DFT results

[r²SCAN+rVV10] orthorhombic AgMo3 in Cmmm, (010) facet, 6.5 Å film: calculated electronic band gap = 0.00 eV
[HSE06] orthorhombic Ga2O3 in Pbcn, (010) facet, 7.5 Å film: calculated electronic band gap = 2.65 eV [expt.: bulk Ga2O3 (β, C2/m): optical gap = 4.55 eV (single crystal, (010) face, UV transmission)]
[HSE06] monoclinic Hg2Mg3Se3Te2 in Cm: calculated electronic band gap = 1.40 eV
[r²SCAN+D4+SOC] tetragonal Ag5BiMg4 in P4/mmm: calculated electronic band gap = 0.00 eV
[HISS] hexagonal SiTaZr in P-62m: calculated electronic band gap = 0.00 eV
[HSE06] cubic BeC2Mg3 in Pn-3m: calculated electronic band gap = 1.39 eV
[HSE06] trigonal Al2Cu4Ti3 in P-3m1: calculated electronic band gap = 0.00 eV
[HSE06] rhombohedral CGeSi6 in R3m: calculated electronic band gap = 0.00 eV